Calculated properties

Within DD-PBE0 on HSE06 geometries, the V_Mg–V_O pair in cubic magnesium monoxide (space group Fm-3m) (charge -1, spin 1/2, about C4v symmetry, nucleus: Mg with 5 O at 2.02 to 2.14 Å, 3.12 Å from the atom with the most spin, mean of 4 alike) is found to have a ²⁵Mg nuclear quadrupole coupling constant of 7.69 MHz and a net spin within the atom's Voronoi cell of 0.142 electrons.

The B_Si–Mg_Si pair in α-quartz silicon(IV) oxide (space group P3221) (charge 0, spin 1/2, about C1 symmetry, nucleus: Mg with 4 O at 1.82 to 2.25 Å, part of the defect, 2.12 Å from the atom with the most spin) was studied in r2SCAN on HSE06 geometries, where its ²⁵Mg nuclear quadrupole coupling constant equals -25.2 MHz and its net spin within the atom's Voronoi cell equals -0.003 electrons.